Calculated properties

## WMo3Te4S4 in P-6m2
r²SCAN+rVV10 results
electrons per atom (filled shells, W 5d): 4.8
band centre from the Fermi level (filled shells, W 5d): -4.26 eV
electrons per atom (filled shells, Mo 4d): 5.4
band centre from the Fermi level (filled shells, Mo 4d): -2.88 eV
electrons per atom (filled shells, Te 5s): 1.8
band centre from the Fermi level (filled shells, Te 5s): -11.42 eV

## CrGaF3 in P-1
r²SCAN+U+rVV10 results
electrons per atom (filled shells, Ga 4s): 1.5
band centre from the valence band top (filled shells, Ga 4s): -3.42 eV
electrons per atom (filled shells, Ga 4p): 0.8
band centre from the valence band top (filled shells, Ga 4p): -4.13 eV
electrons per atom (filled shells, Cr 3d): 4.3
band centre from the valence band top (filled shells, Cr 3d): -2.09 eV

## InRhSc in P-62m
r2SCAN meta-GGA results
electrons per atom (filled shells, Sc 3d): 1.8
band centre from the Fermi level (filled shells, Sc 3d): -1.90 eV
electrons per atom (filled shells, Rh 4d): 8.4
band centre from the Fermi level (filled shells, Rh 4d): -2.31 eV
electrons per atom (filled shells, In 5s): 1.2
band centre from the Fermi level (filled shells, In 5s): -6.06 eV

## Y4Rh2In5 in P2/m
r2SCAN meta-GGA results
electrons per atom (filled shells, Y 4d): 2.0
band centre from the Fermi level (filled shells, Y 4d): -2.21 eV
electrons per atom (filled shells, Rh 4d): 8.4
band centre from the Fermi level (filled shells, Rh 4d): -2.44 eV
electrons per atom (filled shells, In 5s): 1.1
band centre from the Fermi level (filled shells, In 5s): -5.59 eV

## V3NaF10 in C2/c
r²SCAN+U results
electrons per atom (filled shells, V 3d): 2.9
band centre from the valence band top (filled shells, V 3d): -2.54 eV
electrons per atom (filled shells, F 2p): 5.6
band centre from the valence band top (filled shells, F 2p): -5.05 eV

## AlPd8 in I4/mmm
r2SCAN meta-GGA results
electrons per atom (filled shells, Pd 4d): 9.3
band centre from the Fermi level (filled shells, Pd 4d): -2.64 eV
electrons per atom (filled shells, Al 3p): 1.9
band centre from the Fermi level (filled shells, Al 3p): -3.92 eV

## AlIn3 in R-3m
r2SCAN meta-GGA results
electrons per atom (filled shells, In 5s): 1.3
band centre from the Fermi level (filled shells, In 5s): -4.56 eV
electrons per atom (filled shells, In 5p): 1.7
band centre from the Fermi level (filled shells, In 5p): -3.85 eV
electrons per atom (filled shells, Al 3p): 1.8
band centre from the Fermi level (filled shells, Al 3p): -3.83 eV

## CeY2N3 in P-3m1
r2SCAN meta-GGA results
electrons per atom (filled shells, N 2p): 4.1
band centre from the Fermi level (filled shells, N 2p): -2.97 eV

## Cu2MgSc2 in P4/mbm
r2SCAN meta-GGA results
electrons per atom (filled shells, Sc 3d): 2.0
band centre from the Fermi level (filled shells, Sc 3d): -1.65 eV
electrons per atom (filled shells, Cu 3d): 9.7
band centre from the Fermi level (filled shells, Cu 3d): -3.43 eV

## Ta4Cu3AgO12 in Im-3
r2SCAN meta-GGA results
electrons per atom (filled shells, O 2p): 5.0
band centre from the valence band top (filled shells, O 2p): -5.71 eV

## In2RuY in Cmcm
r2SCAN meta-GGA results
electrons per atom (filled shells, Y 4d): 2.0
band centre from the Fermi level (filled shells, Y 4d): -2.40 eV
electrons per atom (filled shells, Ru 4d): 7.6
band centre from the Fermi level (filled shells, Ru 4d): -1.72 eV
electrons per atom (filled shells, In 5s): 1.1
band centre from the Fermi level (filled shells, In 5s): -6.04 eV

## Nd3Ag4Sn4 in Immm
r2SCAN meta-GGA results
electrons per atom (filled shells, Nd 5d): 2.2
band centre from the Fermi level (filled shells, Nd 5d): -2.05 eV
electrons per atom (filled shells, Ag 4d): 9.8
band centre from the Fermi level (filled shells, Ag 4d): -5.12 eV
electrons per atom (filled shells, Sn 5s): 1.4
band centre from the Fermi level (filled shells, Sn 5s): -7.63 eV